| Crystal | Space group | Method | ε′(633 nm) | Absorptive part ε$_{2}$ of the complex permittivity for 633 nm light |
|---|---|---|---|---|
| Pd$_{8}$Zn$_{2}$P | P4/mmm, tetragonal | r2SCAN meta-GGA | -7.6 | 24 |
| BaAgSe$_{2}$ | P4/nmm, tetragonal | r2SCAN+rVV10 | 2.7 | 1.2 |
| Hf$_{3}$Ni$_{12}$Sn | P4/mmm, tetragonal | r2SCAN meta-GGA | 0.18 | 34 |
| Ca2NiPd3Sb4 | P-4m2 | r2SCAN meta-GGA | -4.4 | 7.8 |